Crystal  Space group  System  Method  Remark  Result
InAlP2  P3m1  -  GFN1-xTB (tight binding)  without LO-TO splitting  maximum zone-center phonon frequency (no LO-TO splitting) 372 1/cm
CV2  P-3m1  +1.8% shear strain between [0001] and [1-100]  DFT-PBEsol  -  min. optical phonon freq. at Γ (imag. as negative) 210.8 1/cm
PdPt2Bi2  R-3m  -  HISS  -  min. optical phonon freq. at Γ (imag. as negative) 74.75 1/cm
zinc-blende GaSb  -  +1.2% shear strain between [001] and [110]  rev-vdW-DF2  -  min. optical phonon freq. at Γ (imag. as negative) 212.0 1/cm
NbTi2InB  P4/mmm  -  HISS  -  DOS within ~0.2 eV of EF 0.506 states/eV per atom
NbRuNiCu  Pmmm  -  DFT-PBEsol  -  mean Fermi speed 3.742 10⁵ m/s; Hill-averaged shear modulus GH 105.7 GPa; aggregate Young's modulus Y (VRH) 275.7 GPa; Hill-averaged Poisson ratio 0.304; isotropic aggregate VP 6.104 km s⁻¹; vt (polycrystal) 3.236 km s⁻¹
Hf2PbN  P6_3/mmc  -  DFT-PBEsol  -  elastic stiffness constant C33 231.4 GPa; elastic stiffness constant C44 72.08 GPa; Hill-averaged Poisson ratio 0.302; isotropic aggregate VP 4.118 km s⁻¹; vt (polycrystal) 2.195 km s⁻¹; Debye temperature ΘD from the average sound velocity 284.5 K
WSSe  R3m  -  BEEF-vdW  -  cell volume per atom 20.9 Å³/atom
Cs2RbGaF6  R-3  -  DFT (LDA)  doubtful: it includes the strain energy of another functional's geometry  formation enthalpy -3.04 eV/atom
kesterite Cu2MnSnS4  -  on the lattice of Cu2MgSnS4  PBEsol+DMFT  -  largest long-lived d-shell local moment in the paramagnetic state 4.415 Bohr magnetons; maximum short-time (τ = 0) d-shell moment 4.467 Bohr magnetons
BaRhO6I  P312  -  DFT (LDA)  -  calculated electronic band gap 1.48 eV
KAuCl2  R-3m  -  PET-OMat-S (machine-learned potential)  -  formation enthalpy -1.27 eV/atom